Computed values

r²SCAN ΔSCF on r²SCAN+rVV10 geometries predicts that a Cl atom (in Cl3H3N2W; bonded to W; one of 3 alike) of the adsorbed product of the step N-WCl4* + N2H4 → N-WCl3(NHNH2)* + HCl (earlier: WCl5 binds at N-H and loses Cl as HCl) on β-Si$_{3}$N$_{4}$(0001) surface with 6.0 NH$_{2}$ and 6.0 NH groups per nm² (areal coverage of 0.67 per square nanometer) (remark: not checked against measurements; the product may have lower forms) has an E$_{B}$(Cl 2p3/2) − E$_{B}$(Cl 2p3/2, Cl bonded to H in HCl gas) of -5.25 eV, an initial-state term of ΔE$_{B}$(Cl 2p3/2) relative to Cl attached to H in HCl gas of -2.63 eV and a Cl 2p3/2 core-level shift minus its initial-state part, relative to Cl bonded to H in gas-phase HCl of -2.62 eV. PBEsol ΔSCF on r²SCAN+rVV10 geometries gives a Cl atom (bonded to Mo, and to Pt of the surface; Cl-Mo 2.37 Å, Cl-surface Pt 2.53 Å) of intact adsorbed MoO2Cl2 on clean Pt(111) (areal coverage of 0.94 per square nanometer) (remark: not checked against measurements; partly dissociated, with a bond stretched by over 18%) a Cl 2p3/2 binding energy shift relative to Cl bonded to Mo in gas-phase MoO$_{2}$Cl$_{2}$ (work function of the adsorbate-free surface added) of -2.49 eV. PBEsol ΔSCF on r²SCAN+rVV10 geometries predicts that a Cl atom (bonded to Mo; accepting 2 H bonds from O; one of 4 alike) of intact adsorbed MoCl5 on am-Al$_{2}$O$_{3}$ with a surface OH concentration of 7.2 per nm² (areal coverage of 0.90 per square nanometer) (remark: not checked against measurements; one small patch, and a learned potential made the glass; the surface is metastable, as it has a lower form) has an E$_{B}$(Cl 2p3/2) − E$_{B}$(Cl 2p3/2, Cl bonded to H in HCl gas) of -3.66 eV. HSE06 ΔSCF on r²SCAN+rVV10 geometries predicts that a Cl atom (bonded to Si, and to Zr of the surface; one of 3 alike) of intact adsorbed Si2Cl6 on bare monoclinic-phase ZrO$_{2}$ ($\bar{1}$11) substrate (areal coverage of 0.75 per square nanometer) (remark: not checked against measurements; at best metastable, as a reacted form is lower) has an E$_{B}$(Cl 2p3/2) − E$_{B}$(Cl 2p3/2, Cl bonded to Si in Si$_{2}$Cl$_{6}$ gas) of -1.80 eV. PBEsol ΔSCF on r²SCAN+rVV10 geometries gives a Cl atom (bonded to Si of the surface; Cl-surface Si 2.11 Å) of reacted Cl2 (split into 2 × Cl (on Si)) on Si$_{0.5}$Ge$_{0.5}$(100)(2×1) surface with one chlorine atom bonded to each end of every dimer (areal coverage of 0.82 per square nanometer) (remark: not checked against measurements; one random arrangement of the alloy; other products may be lower) a ΔBE(Cl 2p3/2) vs. Cl bonded to Cl in Cl$_{2}$(g) of -3.27 eV. r²SCAN ΔSCF on r²SCAN+rVV10 geometries predicts that a Cl atom (bonded to W) of intact adsorbed WCl5 on clean Al(111) (areal coverage of 0.91 per square nanometer) (remark: not checked against measurements; may be in another magnetic state; a charge-transfer final state, so the main line may lie higher) has a Cl 2p3/2 binding energy shift relative to Cl bonded to H in gas-phase HCl (work function of the adsorbate-free surface added) of -6.33 eV and a Cl 2p3/2 BE shift due to final-state effects, referenced to Cl bound to H in HCl vapor (WF of the adsorbate-free surface added to the BE) of -4.19 eV. r²SCAN ΔSCF on r²SCAN+rVV10 geometries predicts that a Cl atom (in Cl5W; bonded to W, and to Hf of the surface) of reacted WCl6 (split into Cl5W (on Hf and O) and Cl (on Hf)) on HfO$_{2}$($\bar{1}$11) (monoclinic, hydroxylated, 2.3 terminal OH nm⁻² + 2.3 bridging OH nm⁻²) (areal coverage of 0.76 per square nanometer) (remark: not checked against measurements; other products may be lower) has an E$_{B}$(Cl 2p3/2) − E$_{B}$(Cl 2p3/2, Cl bonded to W in WCl$_{6}$ gas) of -1.64 eV, an initial-state term of ΔE$_{B}$(Cl 2p3/2) relative to Cl attached to W in WCl$_{6}$ gas of -0.84 eV and a Cl 2p3/2 core-level shift minus its initial-state part, relative to Cl bonded to W in gas-phase WCl$_{6}$ of -0.80 eV. r²SCAN ΔSCF on r²SCAN+rVV10 geometries predicts that a Cl atom (bonded to B, and to Co of the surface; one of 3 alike) of intact adsorbed BCl3 on bare Co(0001) (coverage 1.19 per nm²) (remark: not checked against measurements; at best metastable, as a reacted form is lower) has a Cl 2p3/2 binding energy shift relative to Cl bonded to B in gas-phase BCl$_{3}$ (work function of the adsorbate-free surface added) of -2.86 eV, a Cl 2p3/2 BE shift, initial-state part (adsorbate-free surface WF added, reference: Cl bonded to B in gas-phase BCl$_{3}$) of 0.39 eV and a Cl 2p3/2 BE shift due to final-state effects, referenced to Cl bound to B in BCl$_{3}$ vapor (WF of the adsorbate-free surface added to the BE) of -3.25 eV.